Computed values

rhombohedral TiNb2C2 (R-3m), (01-18)-oriented surface by DFT-r2SCAN -> work function 3.71 eV
rhombohedral Ta6W (R-3), (10-10)-oriented surface by r²SCAN+rVV10 -> work function 4.63 eV
tetragonal PdAu3 (I4/mmm), (213)-oriented surface by RPBE -> work function 4.97 eV
tetragonal Fe2BeSi (I4/mmm), (111)-oriented surface by DFT-r2SCAN -> work function 4.41 eV
hexagonal HfTi3 (P63/mmc), (20-21)-oriented surface by r²SCAN+rVV10 -> work function 4.06 eV
tetragonal CoSn2 (I4/mcm), (312)-oriented surface by DFT-r2SCAN -> work function 4.38 eV
orthorhombic Fe2Pt3Al (Cmmm), (021)-oriented surface by DFT-r2SCAN -> work function 4.29 eV
tetragonal Y4Al2O (I4/mmm), (001)-oriented surface by r²SCAN+rVV10 -> work function 3.15 eV
orthorhombic NbCo2B4 (Immm), (112)-oriented surface, without spin polarization by DFT-r2SCAN -> work function 4.84 eV
orthorhombic MnAm2N3 (Immm), (101)-oriented surface by DFT-r2SCAN -> work function 2.30 eV
monoclinic Cr3Ni7 (C2/m), (20-1)-oriented surface by DFT-r2SCAN -> work function 4.32 eV
monoclinic NiGeP (P21/c), (20-1)-oriented surface, without spin polarization by DFT-r2SCAN -> work function 4.74 eV
orthorhombic ThNi3B (Imma), (013)-oriented surface, without spin polarization by r²SCAN+rVV10 -> work function 4.07 eV
tetragonal Mn2Ni (I4/mmm), (101)-oriented surface by DFT-r2SCAN -> work function 3.57 eV
orthorhombic Sc5As4S (Immm), (010)-oriented surface by DFT-r2SCAN -> work function 3.74 eV
tetragonal Nb5GaSn2 (I4/mcm), (001)-oriented surface by r²SCAN+rVV10 -> work function 3.94 eV
orthorhombic Ti2NbSi (Cmcm), (010)-oriented surface by DFT-r2SCAN -> work function 3.90 eV
La2MgPd2 (P4/mbm), (201) surface by DFT-r2SCAN -> work function 2.95 eV
cubic ScW2 (Fd-3m), (111)-oriented surface by DFT-r2SCAN -> work function 2.96 eV
orthorhombic Ca6MgAg2 (Immm), (100)-oriented surface by DFT-r2SCAN -> work function 2.79 eV
monoclinic BaRh3Sb2 (C2/m), (11-3)-oriented surface by DFT-r2SCAN -> work function 3.54 eV
tetragonal NbCuAl2 (P4/mmm), (212)-oriented surface by DFT-r2SCAN -> work function 4.35 eV
tetragonal MnCoGe4 (I4/m), (110)-oriented surface by DFT-r2SCAN -> work function 4.81 eV
monoclinic Ba3TlN (C2/m), (310)-oriented surface by DFT-r2SCAN -> work function 2.65 eV
tetragonal Y2PbO (P4/nmm), (001)-oriented surface by DFT-r2SCAN -> work function 3.69 eV
cubic Ti6PtBi (Pm-3), (110)-oriented surface by DFT-r2SCAN -> work function 3.24 eV
tetragonal W2B (I4/mcm), (112)-oriented surface by RPBE -> work function 4.11 eV
hexagonal Ta5N6 (P63/mcm), (10-12)-oriented surface by DFT-PBEsol -> work function 3.53 eV
WRu2Zn (Fm-3m), (331) surface by DFT-r2SCAN -> work function 4.59 eV
monoclinic Cu7Au3 (C2/m), (100)-oriented surface by DFT-r2SCAN -> work function 4.67 eV
NiAs-type ScTe (P63/mmc), (10-11)-oriented surface by DFT-PBEsol -> work function 2.74 eV
tetragonal Pt3Sb (I4/mmm), (103)-oriented surface by DFT-r2SCAN -> work function 4.63 eV